When O–O bond cleavage (O2* → 2 O*) on Rh(211) at a Cp precoverage of 1.7 per nm² (in-plane cell area 1.78 nm²) is calculated with RPBE//rev-vdW-DF2 (remark: the search may have missed a lower arrangement of the layer; any barrier to entering the layer is left out), the energy of the transition state relative to the gas-phase reactant is -1.55 eV.
When a gallium–nitrogen defect pair (Ga_As–N_As) in zincblende gallium(III) arsenide [F-43m] (q = +1, S = 1/2, approximately C1 symmetry) is calculated with PBEsol on HSE06 geometries, the net spin on all the As atoms is 0.45 electrons, the net spin on all the Ga atoms is 0.55 electrons and the net spin on all the N atoms is 0.00 electrons.
When tungsten thermal ALD on the W(110) surface by alternating WF6 and Si2H6 pulses (doses: 10 Pa for 2 s then 100 Pa for 10 s, with 5 s purges) is calculated with a mean-field microkinetic model on optB88-vdW//rev-vdW-DF2 (worse than guessing on published processes) (remark: this model missed its lab check; some by-products' volatility is assumed; self-limited growth), the net W growth per cycle (200 °C) is 11 atoms/nm², the net W growth per cycle (300 °C) is 11 atoms/nm² and the net W growth per cycle (400 °C) is 11 atoms/nm².
When the [1-10] step on the (110) surface of molybdenum disilicide (single-layer step on vicinal C11b (3 3 -2), unreconstructed, L_terrace = 11.7 Å, PBEsol third-lowest-energy termination at midpoint chemical potentials, least-coordinated Mo with CN 5, deficit of 1 Si atom per step period relative to stoichiometry) is calculated with r2SCAN+rVV10 on rescaled PBEsol geometries (remark: run without spin, though a magnetic state lies lower; such dipoles came out smaller than the few measured ones), the step dipole moment per period (positive if it lowers the work function) is 0.521 D.